Calculated properties

1. gas-phase dissociative electron attachment e⁻ + AlH2Ph → AlH2⁻ + Ph: CCSD(T)//ωB97X-D3(BJ) (remark: not checked against measurements) thermochemical threshold energy at 0 K 2.90 eV